Q: What does DFT-r2SCAN give for HfO2 (space group P42/nmc) (remark: doubtful: it includes the strain energy of another functional's geometry)?
A: The energy difference ΔE with respect to the Pbca phase is 41.23 meV/atom.

Task: estimate the optB86b-vdW result for pyrite-type palladium disulfide (space group Pa-3) (remark: doubtful: it includes the strain energy of another functional's geometry).
Answer: energy difference ΔE with respect to the Pbca phase 27.49 meV/atom

Q: What does rigid-ion Morse (force field) give for anatase (titanium dioxide)?
A: The energy difference ΔE with respect to the Pbca phase is 6.17 meV/atom.